Relaxed structures from a DFT study of an O vacancy near the interface of amorphous SiO2 on monolayer MoS2

They can include metastable forms and reference structures, such as a clean host or a free molecule. Learned potentials proposed many of the starting structures, and made any amorphous part.

A periodic cell (H8Mo16O85S32Si41, charge +2), relaxed in r2SCAN+rVV10:
182
Lattice="12.6898 0 0 0 10.9897 0 0 0 22.2049" pbc="T T T"
S 0.961 0.047 1.522
S 10.467 0.043 1.509
S 4.126 0.051 1.527
S 7.289 0.052 1.528
S 2.545 2.802 1.521
S 5.712 2.799 1.534
S 8.881 2.792 1.522
S 12.059 2.796 1.508
S 0.963 5.549 1.515
S 4.13 5.548 1.535
S 7.288 5.535 1.541
S 10.465 5.542 1.515
S 2.554 8.29 1.538
S 5.709 8.295 1.529
S 8.879 8.296 1.522
S 12.056 8.286 1.519
Mo 0.953 1.885 3.065
Mo 4.123 1.884 3.077
Mo 7.3 1.88 3.08
Mo 10.473 1.875 3.062
Mo 2.538 4.63 3.075
Mo 5.706 4.625 3.089
Mo 8.886 4.623 3.074
Mo 12.057 4.633 3.056
Mo 0.954 7.379 3.067
Mo 4.129 7.378 3.088
Mo 7.301 7.378 3.071
Mo 10.463 7.373 3.064
Mo 2.543 10.123 3.08
Mo 5.707 10.126 3.083
Mo 8.879 10.12 3.068
Mo 12.056 10.119 3.062
S 7.301 0.048 4.628
S 10.469 0.04 4.596
S 0.947 0.054 4.618
S 4.123 0.058 4.626
S 2.535 2.798 4.625
S 5.712 2.792 4.633
S 8.898 2.79 4.624
S 12.058 2.807 4.59
S 0.948 5.545 4.617
S 4.121 5.542 4.637
S 7.304 5.543 4.627
S 10.474 5.543 4.614
S 2.536 8.294 4.631
S 5.721 8.294 4.628
S 8.884 8.289 4.613
S 12.053 8.29 4.615
O 11.06 1.526 7.016
O 4.335 9.488 7.34
H 10.598 0.786 7.426
H 4.112 8.558 7.441
O 9.394 8.982 7.62
O 10.888 4.099 7.672
H 10.004 8.228 7.723
O 0.547 2.834 7.901
O 6.935 9.742 7.904
Si 11.604 2.688 8.019
O 11.035 6.76 8.005
H 11.921 7.1 8.166
Si 5.426 10.044 8.425
O 5.12 0.624 8.627
Si 10.735 5.321 8.749
Si 8.173 9.025 8.689
O 2.99 2.147 8.85
Si 1.435 2.336 9.194
O 7.803 7.543 9.221
O 9.214 5.341 9.27
Si 4.43 1.777 9.529
O 5.429 3.035 9.525
O 0.765 0.899 9.637
O 11.255 2.263 9.551
O 6.526 5.317 9.613
O 5.324 9.268 9.823
O 11.878 5.088 9.855
Si 7.909 6.092 9.905
O 8.531 9.918 9.978
O 3.946 5.031 10.248
Si 11.987 1.042 10.349
O 11.008 10.748 10.26
O 1.188 3.401 10.404
Si 5.428 4.408 10.379
O 1.546 5.993 10.449
O 3.601 7.557 10.667
Si 0.484 4.815 10.78
Si 9.521 10.719 10.942
Si 3.046 6.106 11.038
O 8.978 1.259 11.091
O 4.23 1.43 11.095
Si 4.383 8.883 11.068
O 3.284 10.039 11.331
O 8.04 6.058 11.517
O 12.282 1.405 11.893
O 5.676 4.272 11.982
O 10.494 5.938 12.096
Si 3.564 0.415 12.164
O 9.046 3.644 12.24
O 5.36 8.711 12.348
Si 8.507 2.123 12.388
O 0.119 4.935 12.362
O 9.569 10.045 12.419
O 6.886 2.105 12.481
Si 9.072 5.259 12.47
O 0.588 10.004 12.503
O 3.061 5.866 12.641
O 2.184 1.064 12.7
Si 0.629 0.609 12.843
O 12.462 7.551 12.864
Si 11.827 6.074 13.004
Si 5.947 3.22 13.184
O 4.608 0.009 13.346
Si 0.673 8.726 13.493
Si 5.683 9.786 13.53
O 7.195 10.325 13.495
O 2.205 8.171 13.611
O 9.016 1.272 13.688
Si 8.768 10.646 13.713
O 4.604 2.62 13.886
O 8.816 5.551 14.03
Si 2.745 6.686 13.999
O 0.094 0.85 14.343
O 6.778 3.874 14.427
O 11.37 5.905 14.549
O 1.565 5.981 14.886
O 4.115 6.77 14.873
O 5.484 9.058 14.945
O 0.199 9.266 14.964
O 9.331 9.996 15.066
Si 9.873 5.975 15.178
O 2.872 3.862 15.323
Si 4.015 2.731 15.417
Si 0.423 10.779 15.523
O 9.342 7.417 15.674
Si 4.776 7.9 15.815
O 1.988 10.986 15.883
Si 6.76 3.586 16.025
Si 1.818 4.854 16.025
Si 9.216 8.913 16.254
O 7.67 2.28 16.395
O 5.21 3.268 16.405
O 9.893 4.934 16.411
O 0.554 3.968 16.561
Si 2.891 1.072 16.697
O 3.606 8.611 16.685
O 12.226 0.143 16.791
O 7.341 4.814 16.923
O 5.903 7.355 16.867
O 7.806 9.164 17.043
O 10.472 9.078 17.247
O 2.462 5.571 17.339
O 9.88 1.183 17.365
Si 8.828 4.808 17.618
O 3.809 0.153 17.677
O 1.959 2.016 17.657
Si 8.526 1.971 17.748
Si 11.351 0.86 17.93
Si 0.74 3.066 17.923
Si 6.634 8.402 17.891
Si 3.842 9.548 17.984
O 12.116 2.229 18.369
O 8.97 3.4 18.404
H 6.959 0.57 18.544
O 5.402 9.321 18.471
O 9.127 6.016 18.631
O 12.628 8.57 18.728
Si 11.108 9.151 18.723
O 7.644 1.172 18.846
Si 2.206 5.38 18.936
O 2.629 9.145 18.995
O 1.175 4.113 19.097
O 11.215 10.739 19.132
O 7.392 7.815 19.198
H 4.22 4.51 19.292
Si 1.329 8.316 19.542
O 1.597 6.727 19.588
Si 8.849 7.239 19.642
O 3.602 5.111 19.718
O 10.076 8.31 19.677
O 1.096 8.8 21.091
O 8.745 6.69 21.173
H 1.017 9.753 21.193
H 8.095 5.99 21.287

A periodic cell (H8Mo16O85S32Si41, charge +2), relaxed in r2SCAN+rVV10:
182
Lattice="12.6898 0 0 0 10.9897 0 0 0 22.2049" pbc="T T T"
S 0.744 0.01 1.44
S 3.92 0.012 1.426
S 7.1 0.009 1.437
S 10.27 0.004 1.442
S 2.331 2.763 1.431
S 5.519 2.757 1.428
S 8.691 2.753 1.438
S 11.854 2.757 1.439
S 0.75 5.508 1.445
S 3.922 5.499 1.435
S 7.104 5.502 1.444
S 5.517 8.251 1.441
S 8.692 8.258 1.45
S 10.28 5.501 1.45
S 2.347 8.246 1.48
S 11.85 8.246 1.454
Mo 0.753 1.841 2.993
Mo 3.925 1.847 2.977
Mo 7.1 1.841 2.992
Mo 10.272 1.837 2.998
Mo 2.338 4.588 2.998
Mo 5.512 4.584 2.988
Mo 8.691 4.582 2.997
Mo 11.858 4.586 3.001
Mo 0.747 7.332 3.011
Mo 3.936 7.327 2.999
Mo 7.107 7.336 2.996
Mo 10.268 7.331 3.008
Mo 2.337 10.097 2.996
Mo 5.508 10.09 2.989
Mo 8.682 10.082 3
Mo 11.855 10.082 3.004
S 3.92 0.032 4.534
S 10.261 0.004 4.55
S 2.343 2.754 4.547
S 5.509 2.755 4.545
S 11.86 2.757 4.547
S 7.1 5.498 4.549
S 5.518 8.252 4.542
S 0.752 0.016 4.559
S 7.09 0.012 4.553
S 8.686 2.751 4.556
S 0.752 5.499 4.564
S 3.93 5.496 4.551
S 10.268 5.494 4.559
S 2.346 8.258 4.556
S 8.68 8.25 4.563
S 11.852 8.251 4.568
H 4.845 9.116 6.655
H 11.82 6.558 7.133
O 11.163 1.247 7.196
O 4.669 9.86 7.242
H 10.86 0.388 7.511
H 10.284 8.409 7.643
O 11.023 3.822 7.739
O 11.069 6.525 7.736
O 9.756 9.216 7.748
O 0.677 2.585 8.008
Si 11.732 2.422 8.13
O 7.213 9.836 8.07
Si 5.669 10.106 8.475
Si 10.891 5.171 8.628
Si 8.479 9.081 8.735
O 5.418 0.63 8.995
O 3.15 2.041 8.969
O 8.148 7.54 9.076
Si 1.593 2.238 9.305
O 9.408 5.243 9.266
O 6.701 5.426 9.43
O 5.478 3.199 9.468
Si 4.614 1.854 9.639
O 11.463 2.115 9.729
O 5.345 9.084 9.698
O 12.051 5.076 9.758
Si 8.129 6.101 9.767
O 1.008 0.831 9.933
Si 5.598 4.597 10.247
O 8.775 9.791 10.157
O 4.173 5.331 10.327
O 1.368 3.416 10.429
O 1.7 6.027 10.441
Si 12.21 0.955 10.587
O 11.27 10.623 10.565
Si 0.635 4.836 10.701
O 9.22 1.195 11.146
Si 3.127 6.228 11.148
O 3.532 7.763 11.077
Si 4.518 9.01 11.06
Si 9.734 10.632 11.101
O 4.458 1.711 11.263
O 3.564 10.299 11.29
O 8.16 6.073 11.399
O 5.99 4.426 11.837
O 10.6 5.986 11.961
Si 3.787 0.602 12.223
O 12.476 1.323 12.156
O 9.188 3.66 12.175
O 7.054 2.105 12.338
Si 8.697 2.128 12.346
O 0.236 5.023 12.289
Si 9.197 5.289 12.343
O 5.579 8.936 12.297
O 9.635 10.049 12.62
O 3.037 5.843 12.748
O 12.489 7.68 12.745
O 2.413 1.21 12.818
O 1.013 10.008 12.792
Si 6.215 3.32 12.949
Si 11.921 6.164 12.855
Si 0.927 0.624 13.062
O 4.745 0.147 13.479
O 4.728 2.932 13.624
Si 5.764 9.858 13.606
O 9.089 1.361 13.74
Si 0.614 8.716 13.672
O 7.26 10.398 13.78
O 8.96 5.578 13.917
Si 8.841 10.736 13.859
Si 2.677 6.456 14.195
O 1.948 7.901 14.17
O 7.001 3.84 14.283
O 11.507 6.016 14.424
O 0.522 0.863 14.613
O 5.381 8.964 14.904
O 1.739 5.396 15.03
Si 10.008 6.071 15.043
O 4.1 6.583 15.015
O 12.483 9.342 14.963
Si 4.318 3.13 15.118
O 9.408 10.156 15.241
O 2.827 3.108 15.542
O 9.429 7.515 15.486
Si 12.684 10.788 15.7
Si 4.789 7.795 15.835
Si 6.997 3.689 15.887
O 5.373 3.463 16.223
Si 1.897 4.318 16.211
O 10.073 5.066 16.313
Si 9.275 8.918 16.257
O 11.519 0.511 16.548
O 7.739 2.376 16.454
O 7.52 4.976 16.695
O 0.662 3.462 16.8
O 3.614 8.49 16.752
O 1.169 10.541 16.804
O 5.925 7.333 16.906
O 7.85 9.081 17.038
O 10.509 8.989 17.282
O 3.654 0.134 17.55
O 2.683 5 17.451
Si 8.968 5.003 17.491
Si 2.076 0.157 17.941
Si 6.685 8.38 17.915
Si 3.95 9.554 17.897
O 9.451 1.088 18.028
Si 8.323 2.227 17.981
Si 11.041 0.893 18.054
Si 0.577 2.87 18.331
O 9.04 3.644 18.355
O 9.188 6.294 18.399
O 5.443 9.362 18.438
O 1.608 1.56 18.535
O 11.804 2.247 18.563
O 12.582 8.42 18.733
Si 11.095 9.086 18.772
O 2.427 9.546 18.815
O 7.058 1.875 18.908
Si 2.266 5.213 19.019
O 11.36 10.664 19.084
O 1.895 6.804 19.182
O 1.043 4.12 19.267
O 7.354 7.839 19.274
Si 1.308 8.275 19.462
Si 8.835 7.251 19.66
O 10.03 8.363 19.753
H 7.154 1.772 19.858
O 3.542 4.871 19.924
H 3.532 4.936 20.885
O 8.8 6.458 21.043
O 1.142 8.725 20.968
H 7.985 6.155 21.458
H 1.729 8.515 21.719

A periodic cell (H8Mo16O85S32Si41, charge +1, net moment 1 μB), relaxed in r2SCAN+rVV10:
182
Lattice="12.6898 0 0 0 10.9897 0 0 0 22.2049" pbc="T T T"
S 2.523 2.678 1.489
S 5.704 2.673 1.489
S 8.875 2.667 1.49
S 12.043 2.671 1.487
S 0.942 5.425 1.492
S 4.111 5.417 1.494
S 7.285 5.416 1.498
S 10.46 5.42 1.49
S 2.537 8.166 1.522
S 5.704 8.169 1.495
S 8.876 8.178 1.501
S 12.037 8.165 1.5
S 0.937 10.916 1.494
S 4.112 10.917 1.489
S 7.286 10.914 1.494
S 10.457 10.909 1.492
Mo 0.94 1.759 3.046
Mo 4.114 1.762 3.04
Mo 7.288 1.757 3.049
Mo 10.459 1.753 3.048
Mo 5.699 4.5 3.048
Mo 8.877 4.498 3.045
Mo 12.044 4.505 3.042
Mo 7.293 7.252 3.048
Mo 5.697 10.005 3.05
Mo 2.526 4.505 3.052
Mo 0.936 7.25 3.056
Mo 4.122 7.246 3.054
Mo 10.454 7.249 3.053
Mo 2.527 10.011 3.053
Mo 8.87 9.998 3.054
Mo 12.044 9.998 3.052
S 2.527 2.671 4.605
S 5.699 2.671 4.605
S 8.876 2.669 4.608
S 12.045 2.678 4.594
S 0.934 5.417 4.61
S 4.115 5.415 4.609
S 7.29 5.415 4.603
S 10.456 5.413 4.601
S 2.53 8.171 4.608
S 5.708 8.166 4.601
S 8.87 8.164 4.612
S 12.04 8.165 4.613
S 0.938 10.922 4.611
S 4.111 10.933 4.6
S 7.282 10.918 4.611
S 10.454 10.91 4.6
H 4.857 8.723 6.917
O 11.018 1.347 7.218
H 11.769 6.679 7.222
O 4.616 9.539 7.367
H 10.837 0.459 7.544
O 10.917 3.912 7.733
O 10.96 6.607 7.739
H 10.198 8.342 7.686
O 9.692 9.17 7.752
O 0.577 2.68 7.965
O 7.189 9.902 8.027
Si 11.636 2.52 8.131
Si 5.644 10.123 8.467
Si 10.78 5.251 8.639
O 5.246 0.682 8.688
Si 8.412 9.108 8.741
O 3.066 2.172 8.881
O 7.998 7.588 9.104
Si 1.517 2.341 9.254
O 9.289 5.315 9.251
O 5.475 3.159 9.445
Si 4.531 1.858 9.514
O 6.571 5.459 9.46
O 11.399 2.224 9.732
O 11.959 5.17 9.744
Si 7.997 6.142 9.791
O 0.941 0.925 9.871
O 5.518 9.353 9.885
O 8.739 9.831 10.148
Si 5.505 4.547 10.261
O 4.012 5.149 10.279
O 1.277 3.504 10.383
O 1.621 6.109 10.399
O 11.209 10.72 10.497
Si 12.156 1.045 10.56
Si 0.554 4.925 10.679
O 3.682 7.672 10.695
Si 3.095 6.231 11.038
O 9.126 1.241 11.144
O 4.377 1.555 11.102
Si 4.512 8.973 11.068
Si 9.688 10.699 11.081
O 3.434 10.153 11.336
O 8.065 6.102 11.415
O 5.881 4.419 11.839
O 10.509 5.991 11.972
O 12.437 1.381 12.125
Si 3.724 0.53 12.156
O 9.104 3.687 12.185
O 6.948 2.147 12.339
O 0.171 5.086 12.267
Si 8.573 2.163 12.354
Si 9.097 5.309 12.363
O 5.418 8.76 12.404
O 9.662 10.104 12.597
O 2.367 1.173 12.749
O 3.031 6.022 12.656
O 12.364 7.71 12.77
O 0.88 10.026 12.751
Si 11.827 6.184 12.87
Si 0.871 0.641 13.026
Si 6.064 3.33 13.004
O 4.733 0.108 13.369
O 4.641 2.876 13.639
Si 5.721 9.823 13.589
O 7.24 10.327 13.622
O 8.989 1.372 13.73
Si 0.527 8.742 13.665
Si 8.79 10.743 13.816
O 8.867 5.633 13.926
Si 2.666 6.521 14.145
O 1.87 7.942 14.137
O 6.928 3.893 14.27
O 11.42 6.002 14.436
O 0.473 0.894 14.573
O 1.771 5.413 14.941
O 4.071 6.73 14.962
O 5.403 9.076 14.989
O 12.427 9.381 14.969
Si 9.921 6.084 15.06
Si 4.281 2.571 15.217
O 9.314 10.17 15.219
O 2.765 3.043 15.501
O 9.379 7.542 15.507
Si 12.642 10.836 15.676
Si 4.745 7.882 15.848
Si 6.792 3.765 15.878
Si 1.952 4.296 16.099
O 5.214 3.537 16.165
O 9.951 5.082 16.33
Si 9.217 8.951 16.26
O 7.602 2.465 16.444
O 11.469 0.56 16.511
O 0.623 3.564 16.719
O 7.381 5.045 16.687
O 3.564 8.586 16.755
O 1.134 10.606 16.779
O 5.85 7.398 16.946
O 7.812 9.114 17.078
O 10.47 9.05 17.265
O 2.674 5.03 17.368
Si 8.814 5.049 17.482
O 3.61 0.221 17.591
Si 2.024 0.254 17.911
O 9.381 1.189 17.939
Si 8.202 2.283 17.941
Si 6.619 8.44 17.943
Si 3.899 9.638 17.909
Si 10.966 0.992 17.993
Si 0.513 2.972 18.23
O 8.87 3.71 18.383
O 9.071 6.348 18.388
O 1.526 1.648 18.492
O 11.736 2.349 18.477
O 5.386 9.436 18.467
O 12.518 8.553 18.803
Si 11.022 9.188 18.765
O 2.365 9.62 18.815
O 6.992 1.828 18.906
Si 2.211 5.282 18.899
O 1.824 6.879 19.018
O 11.249 10.776 19.057
O 0.982 4.207 19.193
O 7.278 7.905 19.315
Si 1.282 8.332 19.426
Si 8.771 7.317 19.648
O 9.953 8.445 19.73
H 7.16 1.658 19.836
O 3.451 5.001 19.886
H 3.315 4.803 20.816
O 1.205 8.644 20.985
O 8.791 6.556 21.057
H 8.026 6.066 21.374
H 1.871 8.413 21.651

A periodic cell (H8Mo16O85S32Si41), relaxed in r2SCAN+rVV10:
182
Lattice="12.6898 0 0 0 10.9897 0 0 0 22.2049" pbc="T T T"
S 0.831 0.068 1.531
S 3.999 0.071 1.53
S 7.17 0.07 1.527
S 10.349 0.062 1.522
S 2.417 2.823 1.528
S 5.591 2.819 1.53
S 8.764 2.813 1.526
S 11.938 2.817 1.521
S 0.836 5.57 1.531
S 4.003 5.563 1.538
S 7.172 5.555 1.539
S 10.354 5.562 1.529
S 5.589 8.31 1.534
S 8.764 8.318 1.53
S 11.93 8.305 1.536
S 2.429 8.309 1.567
Mo 0.833 1.902 3.083
Mo 4.004 1.905 3.082
Mo 7.178 1.901 3.085
Mo 10.351 1.897 3.08
Mo 2.418 4.649 3.094
Mo 5.587 4.644 3.093
Mo 8.769 4.642 3.085
Mo 11.937 4.652 3.08
Mo 0.827 7.394 3.097
Mo 4.012 7.388 3.099
Mo 7.184 7.395 3.082
Mo 10.345 7.394 3.087
Mo 5.586 10.148 3.088
Mo 8.756 10.139 3.08
Mo 11.934 10.14 3.086
Mo 2.417 10.153 3.098
S 0.825 0.075 4.649
S 4.003 0.086 4.642
S 7.175 0.071 4.644
S 10.335 0.057 4.621
S 2.417 2.814 4.644
S 5.591 2.812 4.646
S 8.77 2.81 4.643
S 11.938 2.826 4.621
S 7.183 5.561 4.642
S 10.349 5.56 4.64
S 5.603 8.309 4.637
S 8.758 8.309 4.641
S 0.825 5.561 4.651
S 4.005 5.557 4.655
S 2.418 8.314 4.652
S 11.927 8.31 4.651
H 4.639 8.784 6.859
O 11.178 1.366 7.086
H 10.628 0.653 7.425
H 11.801 6.733 7.422
O 4.429 9.563 7.384
O 10.911 3.972 7.703
H 10.1 8.27 7.764
O 9.536 9.063 7.767
O 10.978 6.641 7.914
Si 11.65 2.573 8.046
O 0.592 2.759 7.96
O 7.029 9.746 8.004
Si 5.507 10.029 8.492
Si 10.761 5.233 8.721
O 5.196 0.59 8.811
Si 8.268 9.018 8.764
O 3.037 2.099 8.94
O 7.901 7.507 9.215
Si 1.476 2.285 9.25
O 9.265 5.275 9.318
Si 4.475 1.767 9.63
O 11.295 2.195 9.599
O 5.459 3.036 9.593
O 6.569 5.311 9.63
O 0.819 0.852 9.732
O 11.907 5.047 9.843
Si 7.967 6.063 9.905
O 5.378 9.2 9.868
O 8.567 9.843 10.12
O 3.996 5.066 10.279
Si 12.029 0.996 10.411
O 1.225 3.371 10.445
Si 5.468 4.424 10.411
O 11.061 10.69 10.367
O 1.569 5.965 10.466
Si 0.505 4.786 10.774
O 3.568 7.583 10.76
Si 9.573 10.675 11.035
Si 3.059 6.105 11.067
Si 4.41 8.885 11.102
O 9.037 1.223 11.15
O 4.264 1.486 11.215
O 3.347 10.081 11.355
O 8.071 6.045 11.524
O 12.309 1.39 11.956
O 5.717 4.294 12.02
O 10.524 5.943 12.097
Si 3.599 0.429 12.238
O 9.096 3.633 12.255
Si 8.545 2.116 12.413
O 0.134 4.914 12.362
O 5.37 8.706 12.4
O 6.923 2.11 12.467
Si 9.108 5.252 12.468
O 0.636 9.991 12.549
O 9.613 10.045 12.534
O 3.068 5.83 12.669
O 2.209 1.054 12.784
Si 0.654 0.594 12.903
O 12.508 7.535 12.871
Si 11.86 6.063 12.999
Si 5.989 3.214 13.196
O 4.613 10.975 13.434
Si 0.713 8.702 13.523
O 7.2 10.332 13.535
O 2.242 8.145 13.649
Si 5.696 9.766 13.588
O 9.012 1.288 13.746
Si 8.768 10.661 13.788
O 4.655 2.598 13.894
O 8.844 5.545 14.027
Si 2.776 6.655 14.026
O 0.094 0.81 14.399
O 6.833 3.832 14.449
O 11.398 5.901 14.545
O 1.6 5.954 14.922
O 4.152 6.736 14.889
O 5.528 9.015 14.994
O 0.229 9.224 14.996
Si 9.899 5.983 15.169
O 9.287 10.03 15.163
O 2.876 3.798 15.282
Si 4.046 2.697 15.419
O 9.369 7.432 15.638
Si 0.464 10.733 15.564
Si 4.796 7.859 15.854
O 2.035 10.951 15.87
Si 1.866 4.8 16.032
Si 6.78 3.57 16.053
Si 9.203 8.891 16.301
O 5.222 3.283 16.404
O 9.919 4.946 16.402
O 7.665 2.262 16.464
O 0.592 3.939 16.584
Si 2.946 1.03 16.69
O 3.61 8.57 16.699
O 12.3 0.078 16.859
O 7.371 4.809 16.925
O 5.904 7.302 16.913
O 7.804 9.079 17.109
O 9.975 1.24 17.301
O 2.57 5.472 17.334
O 10.469 9.055 17.274
O 2.009 1.979 17.64
Si 8.859 4.827 17.617
O 3.841 0.103 17.673
Si 8.61 1.974 17.753
Si 11.398 0.847 17.945
Si 0.804 3.03 17.941
Si 6.616 8.348 17.961
Si 3.837 9.505 18.01
O 12.183 2.197 18.396
O 9.027 3.421 18.396
O 5.368 9.235 18.53
O 9.148 6.062 18.591
O 7.76 1.082 18.799
O 12.59 8.581 18.756
Si 11.074 9.15 18.765
Si 2.259 5.358 18.934
O 2.605 9.132 18.996
O 1.258 4.069 19.107
O 11.135 10.751 19.141
O 7.357 7.759 19.273
H 8.213 0.668 19.537
O 1.589 6.718 19.459
Si 1.3 8.307 19.542
H 4.176 4.412 19.58
Si 8.835 7.21 19.688
O 10.028 8.323 19.703
O 3.624 5.171 19.782
O 0.989 8.79 21.049
O 8.795 6.612 21.181
H 8.014 6.132 21.473
H 1.691 8.719 21.708

A periodic cell (H8Mo16O85S32Si41, charge +2), relaxed in r2SCAN+rVV10:
182
Lattice="12.6898 0 0 0 10.9897 0 0 0 22.2049" pbc="T T T"
S 3.806 0.052 1.441
S 2.219 2.806 1.447
S 5.407 2.799 1.443
S 6.988 0.05 1.45
S 10.16 0.045 1.46
S 0.63 0.05 1.458
S 8.58 2.795 1.456
S 11.743 2.8 1.459
S 0.637 5.55 1.467
S 3.81 5.539 1.452
S 6.996 5.543 1.459
S 10.173 5.54 1.478
S 2.231 8.286 1.496
S 5.405 8.29 1.456
S 8.583 8.296 1.467
S 11.736 8.285 1.476
Mo 0.642 1.882 3.01
Mo 3.813 1.888 2.992
Mo 6.988 1.881 3.007
Mo 10.16 1.877 3.017
Mo 2.227 4.629 3.017
Mo 5.402 4.625 3.004
Mo 8.58 4.622 3.018
Mo 11.748 4.627 3.025
Mo 0.635 7.374 3.032
Mo 3.822 7.368 3.014
Mo 6.996 7.376 3.012
Mo 10.157 7.372 3.032
Mo 2.225 10.136 3.012
Mo 5.395 10.131 3.002
Mo 8.569 10.122 3.015
Mo 11.742 10.123 3.023
S 3.807 0.073 4.547
S 10.146 0.045 4.567
S 0.642 0.056 4.576
S 6.977 0.053 4.566
S 2.233 2.794 4.564
S 5.397 2.796 4.559
S 8.572 2.79 4.574
S 11.751 2.795 4.564
S 0.643 5.54 4.587
S 3.82 5.537 4.568
S 6.987 5.539 4.566
S 10.155 5.534 4.584
S 2.236 8.299 4.574
S 5.405 8.292 4.553
S 8.566 8.293 4.581
S 11.741 8.293 4.59
H 4.893 9.246 6.592
H 11.874 6.553 7.091
O 11.229 1.235 7.171
O 4.757 9.99 7.192
H 10.876 0.398 7.495
O 11.091 3.831 7.695
O 11.151 6.534 7.729
H 10.362 8.456 7.651
O 9.822 9.253 7.772
O 0.732 2.576 7.984
Si 11.784 2.426 8.092
O 7.279 9.852 8.087
Si 5.73 10.14 8.457
Si 10.962 5.17 8.601
Si 8.539 9.083 8.744
O 5.507 0.644 9.045
O 3.201 2 8.956
O 8.211 7.533 9.044
O 9.478 5.239 9.238
Si 1.645 2.218 9.279
O 5.501 3.223 9.448
O 6.774 5.415 9.402
Si 4.665 1.866 9.641
O 5.333 9.071 9.618
O 11.489 2.136 9.692
O 12.11 5.051 9.742
Si 8.199 6.096 9.736
O 1.029 0.828 9.914
Si 5.653 4.619 10.223
O 8.819 9.752 10.191
O 4.248 5.391 10.286
O 1.437 3.397 10.404
O 1.746 6.008 10.427
Si 12.229 0.984 10.558
O 11.292 10.655 10.55
Si 0.691 4.808 10.685
O 3.523 7.801 11.045
Si 4.533 9.031 10.996
Si 3.176 6.25 11.109
Si 9.767 10.63 11.111
O 9.197 1.174 11.163
O 3.605 10.338 11.233
O 4.501 1.756 11.27
O 8.228 6.069 11.369
O 6.032 4.442 11.816
O 10.665 5.952 11.945
O 12.503 1.387 12.123
Si 3.834 0.618 12.198
O 9.214 3.641 12.161
O 5.614 8.956 12.214
O 0.291 4.969 12.277
Si 9.25 5.27 12.318
O 7.06 2.126 12.409
Si 8.704 2.12 12.37
O 9.737 10.054 12.636
O 3.117 5.856 12.714
O 12.61 7.613 12.7
O 0.969 10.04 12.656
O 2.451 1.208 12.793
Si 11.985 6.121 12.843
Si 0.953 0.644 12.99
Si 6.22 3.367 12.965
O 4.792 0.145 13.442
Si 0.717 8.721 13.543
Si 5.824 9.861 13.533
O 4.705 3.048 13.643
O 7.321 10.402 13.68
O 9.133 1.353 13.756
O 9.005 5.556 13.888
Si 8.894 10.722 13.854
O 2.146 8.055 13.979
Si 2.763 6.569 14.115
O 6.99 3.91 14.301
O 11.542 6.02 14.406
O 0.585 0.824 14.565
O 5.495 8.941 14.819
O 12.625 9.262 14.898
O 1.7 5.658 14.974
Si 10.039 6.046 15.025
O 4.152 6.614 14.989
Si 4.278 3.412 15.104
O 9.409 10.109 15.242
O 2.785 3.404 15.54
O 9.421 7.467 15.485
Si 0.089 10.702 15.615
Si 4.85 7.848 15.797
Si 6.976 3.744 15.905
O 5.336 3.651 16.233
Si 1.77 4.587 16.164
O 10.124 5.018 16.278
Si 9.286 8.87 16.263
O 7.63 2.369 16.435
O 11.592 0.342 16.467
O 0.462 3.734 16.6
O 7.585 4.977 16.731
O 3.694 8.613 16.659
O 1.342 10.541 16.71
O 5.957 7.314 16.86
O 7.875 9.052 17.063
O 10.55 8.901 17.256
Si 9.053 4.93 17.485
O 2.421 5.216 17.5
Si 2.188 0.499 17.61
O 9.446 0.98 17.817
Si 11.028 0.765 17.928
Si 8.333 2.141 17.901
Si 6.713 8.312 17.926
O 1.692 1.905 18.043
O 3.613 10.967 17.984
Si 0.406 3.002 18.062
Si 3.896 9.308 18.101
O 11.78 2.154 18.341
O 9.111 3.524 18.274
O 9.335 6.158 18.455
O 5.456 9.211 18.513
O 12.673 8.37 18.682
Si 11.174 8.998 18.74
O 7.134 1.769 18.904
O 2.684 8.826 19.04
O 11.356 10.605 19.018
Si 2.051 5.124 19.107
O 0.786 4.073 19.189
O 7.437 7.702 19.226
Si 1.299 8.128 19.611
O 1.585 6.543 19.677
Si 8.922 7.166 19.659
O 10.109 8.287 19.733
H 7.292 1.602 19.836
O 3.361 4.558 19.838
H 3.46 4.63 20.793
O 0.914 8.82 20.996
O 8.848 6.427 21.071
H 8.012 6.177 21.481
H 1.475 8.712 21.784
